Crystal; Case; Theory; Remark; Result
bare rutile SnO2(110); "etch step *OH + *OH → *O + H2O(g) (H2O forming from OH and a neighbouring OH; once the site has reacted with 2 HBr), 1.29 nm² cell"; RPBE//r2SCAN+rVV10; "not checked against measurements; sensitive to the slab's thickness; the initial surface may have a lower form"; "reaction energy ΔE with the products at infinite separation 1.60 eV; reaction energy, products adsorbed (before desorption) 1.37 eV"
decomposition of SiH2I2* to SiHI2* + H* over Co/Si-terminated CoSi(100) in the presence of coadsorbed CH2CHCH2 (3.4 nm⁻²); surface cell area 1.17 nm²; r2SCAN+rVV10//rev-vdW-DF2; "not checked against measurements; the layer rearranges into a higher form than its reference, and a lower one may exist; it may split as it lands; the slab's lower magnetic state isn't used"; reaction energy for separately adsorbed reactants and products -0.05 eV
the reaction Al(CH3)2BrCl* → Al(CH3)2Br* + Cl* on Al-terminated D023-ZrAl3(110); -; r2SCAN+rVV10//rev-vdW-DF2; this method puts whole depositions too far uphill; reaction energy for separately adsorbed reactants and products -0.52 eV
surface reaction cyclo[C(CH2C)CHCHCHCH](a) → CHCHCHCHCCH2C(a) on the Ir(100) facet; -; RPBE//rev-vdW-DF2; not checked against measurements; reaction energy for separately adsorbed reactants and products 0.51 eV
reaction Pt(CH3)2(cod)* → Pt(CH3)(cod)* + CH3* on Pt(111); cod: 1,5-cyclooctadiene; rev-vdW-DF2; this method puts whole depositions too far uphill; reaction energy for separately adsorbed reactants and products -0.61 eV
the reaction AlH(CH3)2I* → AlH(CH3)2* + I* on Al/Cu-terminated θ-CuAl2(101); -; rev-vdW-DF2; "this method puts whole depositions too far uphill; a bond is so stretched that an adsorbate may be little more than its pieces"; reaction energy for separately adsorbed reactants and products -0.02 eV
CH2-bridged OSG (SiCOH) with CH2 at 25% of the bridging sites (modeled as Si32C16O48H32); reaction Si-O + H2S → Si-SH + H-O of one molecule with one Si-O bond, at a typical Si–O–Si linkage of 133°, breaking bond 1.62 Å, target Si bonded to 3 O and 1 C, leaving O to 2 Si; PBE0-D3(BJ) on r2SCAN+rVV10 geometries; "the same calculation in r2SCAN+rVV10 missed its lab check on reaction energies; the glass is a bond-switching model; the attacked bond doesn't fully break"; ΔEr with respect to the isolated gas molecule and the empty glass host (exothermic if < 0) 1.68 eV
fluorinated monoclinic HfO2(-111), with 18.3 F per nm²; "ligand transfer F* + Al(CH3)3 → CH3* + AlF(CH3)2, which hands CH3 to a top Hf atom (originally bonded to 5 F and 3 O; already with 1 CH3 in place of as many F), 1.31 nm² cell"; r2SCAN+rVV10; "not checked against measurements; a surface atom is also pulled from its site; the starting surface has a lower form; the surface is metastable, as it has a lower form"; ΔE_rxn (separated reactants → adsorbed products, before desorption) -1.47 eV